Simulation summary

When a surface Hf atom (bonded to 6 O; 1.6 Å below the adsorbate-free surface's top heavy atom) beside the adsorbed product of the step O-H* + (O)2Hf(NMe2)2* → (O)3Hf(NMe2)* + HNMe2 (earlier: Hf(NMe2)4 binds at O-H and loses NMe2 as HNMe2, then the grafted group loses NMe2 as HNMe2 to another O-H) on monoclinic HfO₂(001) hydroxylated to 7.6 bridged OH groups/nm² (θ = 0.95 nm⁻²) is calculated with r²SCAN+rVV10 (remark: the product may have lower forms), the shortest bond length Hf-O is 1.99 Å and the longest bond length Hf-O is 2.21 Å.